Simulation summary

DFT (r2SCAN) predicts that F transport along the Σ11 (113)/[1-10] symmetric tilt grain boundary in face-centred cubic Ir (remark: this method missed its lab check) has a solute segregation energy from the preferred site in bulk iridium (negative for binding) of -1.23 eV.